Q: What does r2SCAN+rVV10 give for chromium(II) iodide in I41/amd?
A: The net magnetic moment μ is 0.00 μB/atom.

Q: What does DFT (PBE) give for RbPbLuF6 in P1 (spin polarisation off)?
A: The mass density is 6.62 g/cc and the cohesion energy is 4.82 eV atom⁻¹.

Q: What does HSEsol give for LiYP2Se6 in P-31c?
A: The ΔHf is -0.87 eV atom⁻¹.

Task: estimate the r2SCAN+U result for BaNi(TeO3)2 in P-3.
Answer: V/N 19.9 Å3/atom

Task: estimate the r2SCAN meta-GGA result for BaFe2N3 in Cmc21.
Answer: mass density 5.89 g/cc, signed distance to the hull of all other phases (positive above) 55 meV/atom, cohesion energy 4.69 eV atom⁻¹ and N(EF) 0.33 per eV per atom

Q: What does DFT (PBE) give for Cs4Pb4Sn5 in Cm?
A: The calculated direct gap Eg^dir is 1.34 eV.

Task: estimate the HSE06 hybrid DFT result for Cs2PtTe in P-3m1.
Answer: calculated E_gap 0.97 eV

Task: estimate the r2SCAN+U result for CsFeF4 in P4/mbm.
Answer: V/N 16.6 Å3/atom